Computed values

We ran LDA+SOC on wurtzite Si0.5Ge0.5 (remark: doubtful: the gap is so narrow that the bands may be inverted) and found that its electron effective mass m* is 0.27 m₀. When GaP (F-43m) is measured, the electron mass is 0.25 m_e (n-type, cyclotron mass, B along [100], pulsed-field cyclotron resonance). We ran PBE on cubic GaP and found that its electron effective mass m* is 0.31 m₀.